First-principles data

PbGe2S6 [No. 43]
functional: RS-DDH
remark: doubtful: the result may owe much to the strain of another method's geometry
computed band gap E_g: 1.38 eV

NbIrCo2 [P4/mmm], -0.8% biaxial strain in the (110) plane
functional: HSEsol
computed band gap E_g: 0.00 eV